{"compound": "interface between Ag3Os and a-Al2O3", "method": "r2SCAN", "remark": "a learned potential made the glass; this method failed a lab check: effective work function on HfO₂", "metal gate effective work function [eV]": 4.146}
{"compound": "interface between crystalline Ru3Ni and a-HfSiO4, with 2 O/nm² at the interface", "method": "r2SCAN", "remark": "a learned potential made the glass", "metal work function after separation from the dielectric [eV]": 5.329, "unrelaxed work of separation [J m⁻²]": 1.035}
{"compound": "Os(0001) on SiO2(110) (rutile structure)", "method": "r2SCAN+rVV10", "remark": "this method failed a lab check: a work of adhesion's change between two substrates", "work of interfacial separation per unit area [J m⁻²]": 1.42, "work of adhesion (capped at twice the metal surface energy) [J m⁻²]": 1.42, "contact angle [°]": 128}
{"compound": "interface between crystalline HfScN2 and a-Al2O3, with 2 O/nm² at the interface", "method": "r2SCAN", "remark": "a learned potential made the glass", "metal work function after separation from the dielectric [eV]": 4.658, "unrelaxed work of separation [J m⁻²]": 3.794}
{"compound": "RhSi/O-terminated diamond(110) contact", "method": "r2SCAN", "areal energy density of the interface [J m⁻²]": -2.42}
{"compound": "interface between crystalline WZrN2 and a-HfO2", "method": "r2SCAN with HSE06 band edges", "remark": "a learned potential made the glass; doubtful", "EF − Ev at the interface [eV]": 3.458}
{"compound": "single-layer MoS2–a-Y0.9La0.1O0.91N0.39 interface", "method": "r2SCAN", "remark": "a learned potential made the glass; this method failed its lab check", "mass density of the insulator [g/cm³]": 5.020, "high-frequency dielectric constant of the insulator": 4.657}
{"compound": "tetragonal BaHCl(001) with a tetragonal Ti5Si4(001) overlayer", "method": "r2SCAN+rVV10 with HSE06 band edges", "remark": "this method failed a lab check: a barrier's change between two metals on one substrate", "Ec − EF at the interface [eV]": 0.99, "EF − Ev at the interface [eV]": 3.44}